Computed values

InGaZnO4 (amorphous), O atom (bonded to 1 In, 1 Ga and 2 Zn at 1.85 to 2.22 Å), defect-free, quenched sample 6 | HSE06 on r²SCAN geometries (remark: such values missed their lab check; a learned potential made the glass) | quadrupole coupling C_Q of ¹⁷O 2.84 MHz